Simulation summary

[r2SCAN+rVV10] YAg2In4 in P4/mmm: formation enthalpy = -0.29 eV per atom
[HSE06] Ca2Rh3As in R-3m: density of electronic states g(E) within roughly 0.2 eV on either side of the Fermi level = 0.377 states/eV per atom
[PBEsol] Zr2RuAl3 in R-3m: formation enthalpy = -0.60 eV per atom
[HSE06] Tl2CdSnTe4 in I-42m: calculated smallest direct gap = 0.501 eV
[PBEsol+DMFT] Nb2WCN2 in Amm2, +4.5% shear strain between [010] and [001]: largest long-lived d-shell local moment in the paramagnetic state = 0.000 Bohr magnetons, instantaneous d-shell moment (maximum over sites) = 1.630 Bohr magnetons, quasiparticle mass enhancement 1/Z = 1.051
[r2SCAN] Cu2In2B in Immm: cell volume per atom = 15.2 Å3/atom
[PET-OMAD-S (machine-learned potential)] AgGeSiP3 in Cm: cell volume per atom = 19.8 Å3/atom
[LDA] FePdPt2 in P4/mmm, +1.5% axial strain along [110] at fixed cross-section: total magnetic moment per atom = 1.05 μB/atom
[HISS] BaCaAuAg in F-43m: calculated band-gap energy = 0.00 eV
[r2SCAN] Fr2MoCuI6 in Fm-3m (remark: not the ground state; doubtful): hole conductivity effective mass (directional harmonic mean) = 2.041 mₑ
[optB86b-vdW] Pd5Al in C2/m, lattice fixed to that of Pd5Sn: calculated band-gap energy = 0.00 eV
[PBE0] Lu2Al2GaN5 in R-3m, -2.4% uniaxial strain along [1-100]: calculated smallest direct gap = 3.710 eV
[PBEsol] InAlGaP3 in Cc: Vickers hardness predicted by an empirical model = 6.426 GPa, aggregate compressional wave velocity VP = 5.932 km/s, polycrystalline shear wave velocity = 3.320 km/s, Debye temperature from elastic wave velocities = 393.7 K
[optB88-vdW] ScCd3AlO6 in R3m: calculated band-gap energy = 0.84 eV
[PET-OMat-S (machine-learned potential)] Al2Sn2Se3S in Fmm2: lowest ω_opt(Γ) (< 0 if imaginary) = 42.69 1/cm
[r2SCAN] Cu2GaFeTe4 in I-4: total magnetic moment per atom = 0.48 μB/atom
[r2SCAN] MnPd2 in Immm (remark: not the ground state): lowest ω_opt(Γ) (< 0 if imaginary) = 117.8 1/cm
[r2SCAN] Sc2GaN3 in I4/mmm: cell volume per atom = 10.9 Å3/atom
[rev-vdW-DF2] La2GaAl2Ge in P-6m2, under biaxial strain of -0.5% in the (0001) plane: density of electronic states g(E) within roughly 0.2 eV on either side of the Fermi level = 0.408 states/eV per atom, ΔE vs. the undeformed cell = 0.635 meV/atom, average in-plane stress (σxx + σyy)/2 (tensile > 0) = -0.822 GPa
[HSE06] HfRu2P2 in I4/mmm: density of electronic states g(E) within roughly 0.2 eV on either side of the Fermi level = 0.256 states/eV per atom
[GAM] VMoPt4 in Pmmm: cell volume per atom = 15.1 Å3/atom
[HSEsol] spinel MgTi2O4, under uniaxial strain of +2% in the [001] direction: lowest ω_opt(Γ) (< 0 if imaginary) = 21.24 1/cm
[PET-MAD-S 1.6 (machine-learned potential)] rhombohedral LaAlO3 in R-3c, under uniaxial strain of +1% in the [11-20] direction: ΔE vs. the undeformed cell = 1.005 meV/atom, σ (uniaxial, tension positive) = 3.094 GPa
[HSE06] GaAlB2P4 in Amm2: cell volume per atom = 15.7 Å3/atom